First-principles data

Compound  Space group  Theory  Electronic density of states near the Fermi level (within about 0.2 eV) [states/eV per atom]
ReTe$_2$  No. 194  r2SCAN meta-GGA  0.806